Calculated properties

DFT-PBE run on ZrTiN2 in R-3m, No. 166, neutral antisite Zr on the Ti sublattice (ZrTi), vs. pure elements, 28 atoms/cell finished: formation energy E_f = 0.07 eV
DFT-PBEsol run on CdSnF6 in R-3, No. 148, neutral Cu interstitial (Cu_i), vs. pure elements, 32 atoms/cell (remark: doubtful: it includes the strain energy of another functional's geometry) finished: formation energy E_f = 2.28 eV
RPBE run on MoRuAl4 in Cmmm, No. 65, Zn replacing Al (ZnAl) (next to 9 Al, 2 Mo and 3 Ru), 1/24 substitution finished: N(E) within ~0.4 eV of E_F = 0.829 states/eV per atom
DFT-PBE run on Bi3SbSe6, ultrathin sheet (remark: doubtful) finished: ionisation energy = 5.72 eV
DFT-PBEsol run on trirutile-type MgTa2O6 (001), 4.6 Å thick finished: ionisation energy = 7.43 eV
MACE-MPA-0 (machine-learned potential) run on BaThTe4 in C2/m finished: G_VRH = 12.08 GPa, Hill-averaged Young's modulus = 32.57 GPa, Poisson's ratio (Voigt–Reuss–Hill average) = 0.348, longitudinal acoustic velocity (polycrystalline average) = 2.770 km s⁻¹, transverse acoustic velocity v_T in polycrystalline form = 1.338 km s⁻¹, θ_D from the mean sound velocity = 135.5 K
DFT (r2SCAN) run on 1T-PtSe2 in P-3m1, No. 164, P replacing Se (PSe), 5.56% P doping (remark: doubtful: the average over energy may be far from the value at the Fermi level itself, and can even change the other way) finished: N(E) within ~0.4 eV of E_F = 0.198 states/eV per atom
PET-MAD-S 1.6 (machine-learned potential) run on B2 HfRu (110) in Pm-3m, No. 221, 11.3 Å thick finished: γ_surf = 2.59 J m⁻²
DFT-PBE run on Al2Pd3 (110) in I4/mmm, No. 139, 6.5 Å thick finished: vacuum work function = 4.75 eV
DFT-PBEsol run on Ag, (111) slab, ~9 Å thick, outermost Ag replaced by Pd finished: N(E) within ~0.2 eV of E_F = 0.544 states/eV per atom
DFT-PBE run on B20-type MnGe finished: volume = 13.5 Å^3/atom
DFT-PBEsol run on L12-ordered Fe3Pt, Mn replacing Fe (MnFe), 8.33% Mn doping finished: N(E) within ~0.4 eV of E_F = 1.245 states/eV per atom, spin polarization around the Fermi energy = -23.32 %, total spin magnetic moment of the cell = 32.32 μ_B, maximum atom-resolved spin moment = 2.910 μ_B
DFT-PBE run on rock-salt KF (001), 21.3 Å thick (remark: doubtful: it includes the strain energy of another functional's geometry) finished: γ_surf = 0.15 J m⁻²
r2SCAN+rVV10 run on CsCl-type MnZn, Al replacing Zn (AlZn), 1/16 substitution (remark: doubtful: it includes the strain energy of another functional's geometry) finished: ΔE_sub = 0.00 eV
PBE0@PBE run on ZrGeTe4 (110) in Cmc21, No. 36, 7.7 Å thick finished: calculated E_g^dir = 1.651 eV
DFT-PBE run on Ge3C in R3m, (11-20) surface, 5.5 Å film finished: vacuum work function = 4.60 eV